Simulation summary

According to DFT-PBEsol, palladium interstitial migration in sapphire (Al$_2$O$_3$) (path: the lowest for long-range travel, charge +2) (remark: a change of spin could lower the barrier; the supercell may bias an open shell's anisotropy; not checked against measurements) has a lowest principal value of the elastic dipole difference, saddle point minus orientation-averaged ground state (positive = expansive) of -2.6 eV, an intermediate principal component of the activation elastic dipole, saddle point minus orientation-averaged ground state (positive if it expands the crystal) of 8.6 eV and a largest principal value of the saddle-point elastic dipole tensor relative to the orientationally averaged ground-state dipole tensor (positive for lattice expansion) of 11.7 eV.
At the hybrid DFT (HSE06) level, V migration by the interstitial mechanism in Si2N2O (space group Cmc21) (path: the lowest for long-range travel along one line, charge +2) (remark: a rival form or path lies close; the supercell may bias an open shell's anisotropy; not checked against measurements) shows a lowest principal value of the elastic dipole difference, saddle point minus orientation-averaged ground state (positive = expansive) of 2.0 eV, an intermediate principal component of the activation elastic dipole, saddle point minus orientation-averaged ground state (positive if it expands the crystal) of 4.2 eV and a largest principal value of the saddle-point elastic dipole tensor relative to the orientationally averaged ground-state dipole tensor (positive for lattice expansion) of 10.8 eV.
At the hybrid DFT (HSE06) level, migration of the Ge$_{\mathrm{Si}}$–V$_{\mathrm{Si}}$ pair in 3C-SiC (space group F$\bar{4}$3m) (path: the lowest for long-range travel, charge -1) (remark: a change of spin could lower the barrier; a rival form or path lies close; not checked against measurements) shows a lowest principal value of the elastic dipole difference, saddle point minus orientation-averaged ground state (positive = expansive) of -9.6 eV, an intermediate principal component of the activation elastic dipole, saddle point minus orientation-averaged ground state (positive if it expands the crystal) of 1.7 eV and a largest principal value of the saddle-point elastic dipole tensor relative to the orientationally averaged ground-state dipole tensor (positive for lattice expansion) of 9.0 eV.
At the DFT (r2SCAN) level, oxygen interstitial migration in cubic ZnTe (path: the lowest for long-range travel, charge 0) (remark: not checked against measurements) shows a lowest principal value of the elastic dipole difference, saddle point minus orientation-averaged ground state (positive = expansive) of -1.5 eV, an intermediate principal component of the activation elastic dipole, saddle point minus orientation-averaged ground state (positive if it expands the crystal) of -0.7 eV and a largest principal value of the saddle-point elastic dipole tensor relative to the orientationally averaged ground-state dipole tensor (positive for lattice expansion) of 1.3 eV.
According to DFT-PBEsol, sulfur interstitial migration in hexagonal La$_2$O$_3$ (space group P$\bar{3}$m1) (path: the lowest for long-range travel within one plane, charge +2) (remark: a rival form or path lies close; not checked against measurements) has a lowest principal value of the elastic dipole difference, saddle point minus orientation-averaged ground state (positive = expansive) of -7.6 eV, an intermediate principal component of the activation elastic dipole, saddle point minus orientation-averaged ground state (positive if it expands the crystal) of 4.6 eV and a largest principal value of the saddle-point elastic dipole tensor relative to the orientationally averaged ground-state dipole tensor (positive for lattice expansion) of 21.3 eV.
At the DFT-PBEsol level, sulfur interstitial migration in zincite (ZnO) (path: the lowest for long-range travel within one plane, charge +2) (remark: a rival form or path lies close; not checked against measurements) shows a lowest principal value of the elastic dipole difference, saddle point minus orientation-averaged ground state (positive = expansive) of -8.1 eV, an intermediate principal component of the activation elastic dipole, saddle point minus orientation-averaged ground state (positive if it expands the crystal) of -5.4 eV and a largest principal value of the saddle-point elastic dipole tensor relative to the orientationally averaged ground-state dipole tensor (positive for lattice expansion) of -2.4 eV.
According to hybrid DFT (HSE06), S migration by the interstitial mechanism in zinc-blende GaAs (space group F-43m) (path: the lowest for long-range travel, charge 0) (remark: the same calculation in r2SCAN missed its lab check) has a lowest principal value of the elastic dipole difference, saddle point minus orientation-averaged ground state (positive = expansive) of -5.3 eV, an intermediate principal component of the activation elastic dipole, saddle point minus orientation-averaged ground state (positive if it expands the crystal) of 4.0 eV and a largest principal value of the saddle-point elastic dipole tensor relative to the orientationally averaged ground-state dipole tensor (positive for lattice expansion) of 5.7 eV.
At the DFT-PBEsol level, zinc interstitial migration in zircon-type HfSiO$_4$ (path: the lowest for long-range travel along one line, charge 0) (remark: not checked against measurements) shows a lowest principal value of the elastic dipole difference, saddle point minus orientation-averaged ground state (positive = expansive) of -14.3 eV, an intermediate principal component of the activation elastic dipole, saddle point minus orientation-averaged ground state (positive if it expands the crystal) of 0.4 eV and a largest principal value of the saddle-point elastic dipole tensor relative to the orientationally averaged ground-state dipole tensor (positive for lattice expansion) of 1.6 eV.
At the DFT (r2SCAN) level, migration of the Sn$_{\mathrm{Ge}}$–V$_{\mathrm{Ge}}$ pair in rutile GeO$_2$ (space group P4$_2$/mnm) (path: the lowest for long-range travel along one line, charge -4) (remark: a rival form or path lies close; not checked against measurements) shows a lowest principal value of the elastic dipole difference, saddle point minus orientation-averaged ground state (positive = expansive) of -12.0 eV, an intermediate principal component of the activation elastic dipole, saddle point minus orientation-averaged ground state (positive if it expands the crystal) of -7.3 eV and a largest principal value of the saddle-point elastic dipole tensor relative to the orientationally averaged ground-state dipole tensor (positive for lattice expansion) of 20.8 eV.
At the DFT-PBEsol level, Ge migration by the vacancy mechanism in Ta (space group Im-3m) (path: the lowest for long-range travel, on Ta's site, paired with a vacancy of Ta) (remark: this method missed its lab check) shows a lowest principal value of the elastic dipole difference, saddle point minus orientation-averaged ground state (positive = expansive) of -3.8 eV, an intermediate principal component of the activation elastic dipole, saddle point minus orientation-averaged ground state (positive if it expands the crystal) of 2.2 eV and a largest principal value of the saddle-point elastic dipole tensor relative to the orientationally averaged ground-state dipole tensor (positive for lattice expansion) of 3.3 eV.
According to DFT-PBEsol, antimony interstitial migration in tetragonal ZrSiO$_4$ (space group I4$_1$/amd) (path: the lowest for long-range travel along one line, charge +3) (remark: not checked against measurements) has a lowest principal value of the elastic dipole difference, saddle point minus orientation-averaged ground state (positive = expansive) of -6.1 eV, an intermediate principal component of the activation elastic dipole, saddle point minus orientation-averaged ground state (positive if it expands the crystal) of -4.7 eV and a largest principal value of the saddle-point elastic dipole tensor relative to the orientationally averaged ground-state dipole tensor (positive for lattice expansion) of -0.3 eV.
According to DFT (r2SCAN), arsenic interstitial migration in 3C-GaP (path: the lowest for long-range travel, charge +1) (remark: a rival form or path lies close; not checked against measurements) has a lowest principal value of the elastic dipole difference, saddle point minus orientation-averaged ground state (positive = expansive) of -8.0 eV, an intermediate principal component of the activation elastic dipole, saddle point minus orientation-averaged ground state (positive if it expands the crystal) of -2.1 eV and a largest principal value of the saddle-point elastic dipole tensor relative to the orientationally averaged ground-state dipole tensor (positive for lattice expansion) of 7.6 eV.